Simulation summary

Compound & Space group & System & Theory & Result & measured \\
\hline
zinc-blende ZnSe & F-43m & - & PBEsol on HSE06 bands + spin-orbit coupling & electron mobility at 300 K (mean over directions) 792.5 cm²/(V s); electron mobility at 300 K (in the strained plane, on average) 792.5 cm²/(V s); electron mobility at 300 K (normal to the strained plane) 792.5 cm²/(V s); hole mobility at 300 K (mean over directions) 77.01 cm²/(V s); hole mobility at 300 K (in the strained plane, on average) 77.01 cm²/(V s); hole mobility at 300 K (normal to the strained plane) 77.01 cm²/(V s) & electron mobility = 0.053 m²/(V s) (300 K), hole mobility = 28 cm²/(V s) (298 K) \\
chalcopyrite-type LiPN2 & - & uniaxially strained by +1% along [100] & PBEsol on HSE06 bands + spin-orbit coupling & electron mobility at 300 K (mean over directions) 258.6 cm²/(V s); electron mobility at 300 K (along the stress) 254.3 cm²/(V s); electron mobility at 300 K (across the stress, on average) 260.6 cm²/(V s) & - \\
zincite (ZnO) & - & uniaxially strained by +2.25% along [0001] & PBEsol on HSE06 bands + spin-orbit coupling & electron mobility at 300 K (mean over directions) 320.2 cm²/(V s); electron mobility at 300 K (along the stress) 299.8 cm²/(V s); electron mobility at 300 K (across the stress, on average) 330.4 cm²/(V s) & unstrained ZnO (zincite, P63mc): electron mobility = 200 cm²/(V s) (lattice mobility) \\
rock-salt SrS & - & - & PBEsol on HSE06 bands + spin-orbit coupling & electron mobility at 300 K (mean over directions) 55.30 cm²/(V s) & - \\